- hexagonal TiMo<sub>3</sub>N<sub>4</sub> [No. 187], neutral vacancy on the titanium sublattice, cell size N<sub>atoms</sub> = 32: DFT-PBEsol average outward displacement of the defect's nearest neighbors 0.076 angstrom, largest host-atom relaxation distance 0.166 angstrom
- tetragonal ordered Sn<sub>0.5</sub>Si<sub>0.5</sub>O<sub>2</sub> [No. 113], neutral vacancy on the silicon sublattice, cell size N<sub>atoms</sub> = 24: DFT-PBEsol average outward displacement of the defect's nearest neighbors 0.135 angstrom, largest host-atom relaxation distance 0.411 angstrom
- orthorhombic ordered Sn<sub>0.75</sub>Ge<sub>0.25</sub>O<sub>2</sub> [No. 71], neutral vacancy on the oxygen sublattice (site 2 of 3), cell size N<sub>atoms</sub> = 24: DFT-PBE average outward displacement of the defect's nearest neighbors -0.016 angstrom, largest host-atom relaxation distance 0.576 angstrom
- rhombohedral ZnS [No. 160], neutral vacancy on the zinc sublattice (site 1 of 4), cell size N<sub>atoms</sub> = 32: DFT-PBEsol average outward displacement of the defect's nearest neighbors -0.070 angstrom, largest host-atom relaxation distance 0.134 angstrom
- hexagonal HfRe<sub>2</sub> [No. 194], neutral rhenium antisite on the hafnium site, cell size N<sub>atoms</sub> = 36: DFT (r2SCAN) average outward displacement of the defect's nearest neighbors -0.022 angstrom, largest host-atom relaxation distance 0.090 angstrom
- orthorhombic ordered InP<sub>0.25</sub>As<sub>0.5</sub>Sb<sub>0.25</sub> [No. 65], neutral phosphorus antisite on the indium site (next to 2 As, 2 P and 2 Sb), cell size N<sub>atoms</sub> = 32: DFT-PBEsol average outward displacement of the defect's nearest neighbors -0.122 angstrom, largest host-atom relaxation distance 0.289 angstrom
- monoclinic YSc<sub>2</sub>N<sub>3</sub> [No. 12], neutral vacancy on the yttrium sublattice, cell size N<sub>atoms</sub> = 24: DFT-PBE average outward displacement of the defect's nearest neighbors 0.101 angstrom, largest host-atom relaxation distance 0.131 angstrom
- Li3InGa [R3m], neutral In-on-Ga antisite, 35-atom cell: DFT-PBEsol average outward displacement of the defect's nearest neighbors 0.039 angstrom, largest host-atom relaxation distance 0.092 angstrom
- TiPtSi2 [Pm], neutral Pt vacancy (next to 4 Pt and 6 Si), 32-atom cell: DFT-PBEsol average outward displacement of the defect's nearest neighbors -0.073 angstrom, largest host-atom relaxation distance 0.201 angstrom
- tetragonal ordered KBr<sub>0.5</sub>Cl<sub>0.5</sub> [No. 123], neutral vacancy on the potassium sublattice (next to 2 Br and 4 Cl), cell size N<sub>atoms</sub> = 32: DFT-PBEsol average outward displacement of the defect's nearest neighbors 0.134 angstrom, largest host-atom relaxation distance 0.188 angstrom
- trigonal ordered WS<sub>1.5</sub>Se<sub>0.5</sub> [No. 164], neutral selenium antisite on the sulfur site (site 2 of 3), cell size N<sub>atoms</sub> = 36: r2SCAN+D3(BJ) average outward displacement of the defect's nearest neighbors 0.038 angstrom, largest host-atom relaxation distance 0.044 angstrom
- orthorhombic ordered GaAs<sub>0.5</sub>Sb<sub>0.5</sub> [No. 25], neutral gallium antisite on the arsenic site (site 2 of 3), cell size N<sub>atoms</sub> = 24: DFT-PBEsol average outward displacement of the defect's nearest neighbors -0.022 angstrom, largest host-atom relaxation distance 0.054 angstrom
- rhombohedral SnCdTe<sub>2</sub> [No. 166], neutral vacancy on the tellurium sublattice, cell size N<sub>atoms</sub> = 28: DFT-PBEsol average outward displacement of the defect's nearest neighbors -0.098 angstrom, largest host-atom relaxation distance 0.347 angstrom
- tetragonal NaZnAs [No. 129], neutral sodium antisite on the arsenic site, biaxial ε<sub>∥</sub> = +2.25% on (001), 24 atoms/cell: DFT-PBEsol average outward displacement of the defect's nearest neighbors -0.146 angstrom, largest host-atom relaxation distance 0.521 angstrom
- TaCuAl10 [P-1], neutral Al vacancy (next to 10 Al, 1 Cu and 1 Ta), 36-atom cell: DFT-PBEsol average outward displacement of the defect's nearest neighbors -0.060 angstrom, largest host-atom relaxation distance 0.253 angstrom
- Sc3SnC [Pm-3m], neutral Sn vacancy, 35-atom cell: DFT-PBEsol average outward displacement of the defect's nearest neighbors 0.027 angstrom, largest host-atom relaxation distance 0.037 angstrom